compound & symmetry & case & functional & remark & result & experimental value \\
\hline
MoIr & P4/mmm & - & PBEsol+DMFT & - & largest lasting moment of a d shell in the paramagnet 0.057 μB; largest instantaneous moment of a d shell 1.753 μB; mass enhancement of the quasiparticles 1.071 & - \\
Ti2Rh4SiGe & Cmmm & +1.5% biaxial strain in the (001) plane & DFT-r2SCAN & - & density of states within about 0.2 eV of the Fermi level 0.349 states/eV per atom; energy relative to the unstrained cell 9.236 meV/atom; mean in-plane stress, positive in tension 6.962 GPa & - \\
orthorhombic AgCNS & - & -3% biaxial strain in the (001) plane, other dimensions held & DFT (LDA) & - & theoretical smallest direct gap 2.086 eV & - \\
fluorite-type Al2Cu & Fm-3m & - & PET-OMAD-S (machine-learned potential) & - & formation energy -0.18 eV/atom & Al2Cu (θ, I4/mcm): formation enthalpy -40.2 kJ/mol \\
Pb2HgO2I2 & C2/m & - & B3LYP & - & theoretical band gap 3.05 eV & - \\
GaBP2 & R3m & +3% biaxial strain in the (0001) plane & DFT (LDA) & - & energy relative to the unstrained cell 20.25 meV/atom; mean in-plane stress, positive in tension 6.661 GPa & - \\
K2LiSb & F-43m & - & DFT-HSE06 & doubtful: the cell is unstable against strain in DFT & elastic constant C11 33.76 GPa; elastic constant C12 16.93 GPa; elastic constant C44 -8.39 GPa & - \\
Cd4SnS5 & I4/mmm & - & DFT-r2SCAN & - & lattice constant a 3.918 Å; lattice constant c 27.46 Å; density 5.740 g/cm³; mean distance to the nearest neighbour 2.707 Å & - \\